r2SCAN+rVV10 run on Ti-substituted Hf0.5Zr0.5O2 with the tetragonal P42/nmc structure and an Ti cation fraction of 6.25%, coherent with the (001) plane of the polar phase at -2% biaxial strain, in its own most stable orientation, one SQS supercell (Hf15Zr15Ti2O64) finished: mean Born effective charge of Ti = 5.12 e, mean Born effective charge of Hf = 5.37 e, mean Born effective charge of Zr = 5.44 e, mean Born effective charge of O = -2.69 e
r2SCAN+rVV10 run on Ti-substituted HfO2 with the tetragonal P42/nmc structure and an Ti cation fraction of 12.5%, coherent with the (001) plane of the polar phase at -2% biaxial strain, in its own most stable orientation, one SQS supercell (Hf28Ti4O64) (remark: the tetragonal cell is distorted, and is tetragonal only on average) finished: mean Born effective charge of Ti = 5.23 e, mean Born effective charge of Hf = 5.27 e, mean Born effective charge of O = -2.63 e